Simulation summary

HSE run on rhombohedral BiBAsO₃(BO₃) (space group R3) finished: heat of formation = -1.76 eV per atom
r2SCAN+D4 run on trigonal Zr₂TiO₃S₃ (space group P31m) finished: heat of formation = -2.50 eV per atom